{"compound": "Tb₇Cu₃Te₁₂", "space_group": "P1", "method": "r²SCAN+rVV10", "D_calc [g cm⁻³]": 6.97, "decomposition energy (negative if stable) [meV per atom]": 14}
{"compound": "ZnMoN2", "space_group": "P63/mmc", "method": "r2SCAN", "D_calc [g cm⁻³]": 8.05, "decomposition energy (negative if stable) [meV per atom]": 22, "cohesive energy (E_coh) [eV/atom]": 4.59}